Calculated properties

According to r2SCAN+rVV10, Ti$_2$PtNiSi$_2$ [Pmn2$_1$, no. 31] has a near-Fermi-level density of states (DOS, window half-width ≈ 0.4 eV) of 0.424 states/eV per atom. At the DFT-r2SCAN level, Sn2PbSi [P21/m] shows an average volume per atom of 32.5 Å3/atom.